[one-shot HSE06 on r2SCAN+rVV10 orbitals and geometries] freestanding (001)-oriented brookite (Pbca) TiO2 film 6 cation layers thick, 2 adsorbed NH3 per face per 50 Å² surface unit cell, indices based on a 9.2 × 5.4 × 5.1 Å unit cell (remark: not checked against measurements; these methods wrongly put other TiO2 phases below rutile): energy relative to the bulk rutile (P42/mnm) phase and free NH3 at 0 K = 76.6 meV per cation, energy of the crystal that it was cut from relative to the bulk rutile (P42/mnm) phase = -42.7 meV per cation